Sr2PdZn3Ge4 [P-4m2] was studied in r²SCAN, where its average QTAIM atomic volume of Sr equals 18.7 Å^3, its average QTAIM atomic volume of Pd equals 21.7 Å^3, its average QTAIM atomic volume of Zn equals 16.7 Å^3 and its average QTAIM atomic volume of Ge equals 22.9 Å^3.

HfPdSn [P6_3mc, hexagonal] was studied in r²SCAN, where its average QTAIM atomic volume of Hf equals 15.5 Å^3, its average QTAIM atomic volume of Pd equals 21.7 Å^3 and its average QTAIM atomic volume of Sn equals 22.7 Å^3.

Within r2SCAN+U+rVV10, K2LiVBr6 [C2/m, monoclinic] is found to have an average QTAIM atomic volume of K of 22.7 Å^3, an average QTAIM atomic volume of Li of 3.7 Å^3, an average QTAIM atomic volume of V of 10.2 Å^3 and an average QTAIM atomic volume of Br of 37.3 Å^3.

Within r2SCAN+rVV10, Cr2VTe6 [C2/m, monoclinic] is found to have an average QTAIM atomic volume of Cr of 11.9 Å^3, an average QTAIM atomic volume of V of 11.4 Å^3 and an average QTAIM atomic volume of Te of 33.1 Å^3.